Computed values

[HSE06 (relaxed in HSE06) + transition-state theory with r2SCAN prefactors] interstitial H in amorphous Ga-Zn-O with an Ga/Zn atomic ratio of 1/1, 162-atom sample no. 2 (remark: a learned potential made the glass; the activation energy is too high, to judge by measurements): common logarithm of the defect's effective diffusion coefficient in cm² s⁻¹, 100 °C, E_F = E_C, trapping at charge -1 included = -16.7, common logarithm of the defect's effective diffusion coefficient in cm² s⁻¹, 200 °C, E_F = E_C, trapping at charge -1 included = -13.6, common logarithm of the defect's effective diffusion coefficient in cm² s⁻¹, 300 °C, E_F = E_C, trapping at charge -1 included = -11.5, common logarithm of the defect's effective diffusion coefficient in cm² s⁻¹, 400 °C, E_F = E_C, trapping at charge -1 included = -10.0
[RPBE] W3Mg surface alloy on W(110), confined to the top layer (remark: the added element's arrangement is assumed): electron work function = 4.29 eV
[r2SCAN ΔSCF] InGaZnO₄ quenched into the amorphous state at 270 K ps⁻¹, metal with a share of the trapped electrons at an O vacancy holding one H (charge -1; with two electrons trapped on metals) (remark: not checked against measurements; a learned potential made the glass; most sites may ionize in a larger cell; most sites include a lasting rearrangement of the glass; most sites are probably less stable than at charge +1): dispersion (1 s.d.) of zinc 2p core-level shifts among the 9 such sites occupied by zinc = 0.30 eV
[HSE06 on r2SCAN geometries] amorphous In-Ga-Zn oxide (In:Ga:Zn = 2:2:1), O atom (bonded to 2 Ga and 1 Zn; 2.92 Å from the defect) at interstitial H (charge +1; as a hydroxyl; nearest metals In at 2.6 Å, Ga at 2.6 Å, In at 2.7 Å, Ga at 2.7 Å and Ga at 3.0 Å) (remark: such values missed their lab check; a learned potential made the glass): nuclear quadrupole coupling constant C_Q of ¹⁷O = 6.21 MHz
[HSE] tungstenite (tungsten disulfide) (space group P6₃/mmc), P on the W site (remark: this method missed its lab check on levels): zero-phonon line for electron capture in charge state 0 = 1.28 eV, lattice relaxation energy for electron capture by the 0 charge state = 0.03 eV, luminescence band maximum for radiative capture of an electron by the defect with charge 0 = 1.24 eV, emission FWHM at 300 K for electron capture in charge state 0 = 0.10 eV
[PBEsol ΔSCF on r2SCAN+rVV10 geometries] α-cristobalite SiO₂(101) slab with single (Q3) silanols at a coverage of 4.9 nm⁻², N atom (in C10H26HfN3; bonded to H, C and Hf; accepting an H bond from O) of the adsorbed product of the step O-Hf(NEt2)3* → O-Hf(NHEt)(NEt2)2* + CH2=CH2 (earlier: Hf(NEt2)4 binds at O-H and loses NEt2 as HNEt2), coverage 0.61 per nm² (remark: not checked against measurements; the product may have lower forms): core-level N 1s binding-energy shift (relative to N bonded to 2 C and Hf in gaseous Hf(NEt2)4) = 0.54 eV
[HSE] substitutional defect Sb_Se in an unsupported InSe sheet one monolayer thick (remark: not checked against measurements): E_form of the neutral defect relative to elemental solid Sb and solid Se = 2.21 eV
[r²SCAN] amorphous In-Ga-Zn oxide (In:Ga:Zn = 2:1:2), O atom (bonded to 1 In, 1 Ga and 1 Zn; 3.04 Å from the defect) at an O vacancy holding one H (charge +1; as H on metal; the missing O was bonded to 2 In, 1 Ga and 1 Zn; nearest metals Zn at 1.9 Å, In at 2.2 Å, Ga at 2.4 Å, In at 2.6 Å and Zn at 3.1 Å) (remark: not checked against measurements; a learned potential made the glass; without the cell's charged background, about 0.2 eV higher per unit of positive charge; with the core hole its sign may differ): initial-state contribution to the O 1s binding energy shift from the average over O atoms in the defect-free film = -0.17 eV, initial-state chemical shift of the O 1s XPS binding energy from the same atom's defect-free value = 0.17 eV
[DFT-LDA] orthorhombic Pca2₁ ZrO₂, (111) film at 0% biaxial strain, single domain, axis 1 the long one and 3 along the polarization as counted from fluorite (remark: not checked against measurements): C44 = 87 GPa, C55 = 94 GPa, C66 = 131 GPa
[CCSD(T)//ωB97X-D3(BJ)] H-loss channel forming Si(CF₃)⁻ in DEA to gaseous SiH(CF₃) (remark: not checked against measurements): thermochemical onset at 0 K = 1.38 eV
[r²SCAN] trigonal yttrium oxyfluoride, S on the O site: S–Y nearest-neighbour bond length for charge -1 = 2.50 angstrom, S displacement from the ideal lattice site, charge state -1 = 0.32 angstrom, S–Y nearest-neighbour bond length for charge -2 = 2.51 angstrom, S displacement from the ideal lattice site, charge state -2 = 0.35 angstrom, S–Y nearest-neighbour bond length for charge -3 = 2.53 angstrom, S displacement from the ideal lattice site, charge state -3 = 0.37 angstrom
[transition-state theory on HSE06-D3(BJ)//r2SCAN+rVV10 with a CCSD(T) cluster correction] H-terminated Si(111), reaction Si2H6(g) + H* → Si2H5* + H2(g) (exchange with a surface group; the molecule's Si atom gives one of its own H atoms to the leaving group, and takes the surface's) at a surface Si atom, 1.15 nm² cell (remark: not checked against measurements): log10(k/s⁻¹) from the adsorbed state at 800 °C = 3.2